DFT results

[DFT-r2SCAN] C vacancy with added 2 H near the interface of nitrided SiO2 on the polar faces of 4H-SiC, depth 3.8 Å into 4H-SiC measured from interface 1, the (0001) Si face of 4H-SiC facing nitrided SiO2 (remark: one site in one model; not checked against measurements): binding energy (positive if bound) relative to 2 separate atoms of interstitial H 4.9 Å into the 4H-SiC (Fermi level at the VBM of 4H-SiC) = 2.32 eV, binding energy (positive if bound) relative to 2 separate atoms of interstitial H 4.9 Å into the 4H-SiC (Fermi level at mid-gap of 4H-SiC) = 4.92 eV, binding energy (positive if bound) relative to 2 separate atoms of interstitial H 4.9 Å into the 4H-SiC (Fermi level at the CBM of 4H-SiC) = 1.78 eV